{"compound": "the gas-phase dissociation SMe → H2CS + H", "system": "parent molecule: methanethiyl radical", "method": "CCSD(T)//ωB97X-D3(BJ)", "remark": "not checked against measurements", "bond dissociation energy (BDE) at 0 K [eV]": 2.17}
{"compound": "protolytic elimination of HCl from MoO2Cl2 + CH3OH to form MoO2(CH3O)Cl in the gas phase", "method": "r2SCAN-D4//ωB97X-D3(BJ)", "remark": "the same calculation in ωB97M-V missed its lab check on transition metals' reaction enthalpies", "ΔH_rxn at 298 K [kJ/mol]": 1.6}
{"compound": "SiHI3/NiSi2(111) (Si-terminated)", "method": "detailed balance with unit sticking on rev-vdW-DF2", "remark": "this method missed its lab check on binding energies", "log10(k_des/s⁻¹) at 200 °C": 10.7, "log10(k_des/s⁻¹) at 300 °C": 11.7, "log10(k_des/s⁻¹) at 400 °C": 12.5}
{"compound": "gaseous Zn(OEt)", "system": "name: ethoxozinc", "method": "ωB97X-D3(BJ)", "ZPE [eV]": 1.891}
{"compound": "proton bound to O at the 180° domain wall on (100) in tetragonal BaTiO3", "system": "epitaxially strained to SrTiO3 (a and b fixed), charge state q = +1, defect at fractional coordinates (0.5, 0.5, 0) of the non-polar parent cell, one defect per 65 Å² of wall", "method": "HSE06 on r2SCAN+rVV10 geometries", "remark": "not checked against measurements; uncorrected for its images' field, which can attract the wall", "defect-to-DW binding energy (positive means attraction) [eV]": 0.031, "absolute domain-to-domain energy difference of the defect [eV]": 0.001}
{"compound": "underdense amorphous InGaZnO4 of density 5.24 g/cm³", "system": "Ga atom (bonded to 4 O at 1.83 to 1.85 Å), defect-free, melt-quenched sample 6", "method": "HSE06 on r2SCAN geometries", "remark": "such values missed their lab check; a learned potential made the glass", "nuclear quadrupole coupling constant C_Q of ⁷¹Ga [MHz]": -14.9}
{"compound": "α-quartz SiO2(0001) with 9.7 geminal silanols per nm²", "system": "N atom (in C12H31N4W; bonded to H, 2 C and W; donating an H bond to O) of reacted W(NtBu)2(NMe2)2 (turned into C12H31N4W (with H from the slab, on O)), coverage 0.70 per nm²", "method": "r2SCAN ΔSCF on r2SCAN+rVV10 geometries", "remark": "not checked against measurements; other products may be lower", "core-level N 1s binding-energy shift (relative to N bonded to 2 C and W in gaseous W(NtBu)2(NMe2)2) [eV]": 1.86, "initial-state part of the N 1s shift (relative to N bonded to 2 C and W in gaseous W(NtBu)2(NMe2)2) [eV]": 1.88, "final-state (screening) part of the N 1s shift (relative to N bonded to 2 C and W in gaseous W(NtBu)2(NMe2)2) [eV]": -0.02}
{"compound": "non-crystalline In–Ga–Zn oxide with [In]:[Ga]:[Zn] = 4:1:1", "system": "In atom (bonded to 5 O; 3.87 Å from the defect) (the lower in coupling of 2 such) at an O vacancy (charge 0; the missing O was bonded to 1 In and 2 Ga; nearest metals Ga at 1.4 Å, In at 1.9 Å, Ga at 2.0 Å, In at 3.5 Å and In at 3.6 Å)", "method": "LAK on r2SCAN geometries", "remark": "such values missed their lab check, which had only other elements; a learned potential made the glass", "indium-115 quadrupolar coupling C_Q [MHz]": -156}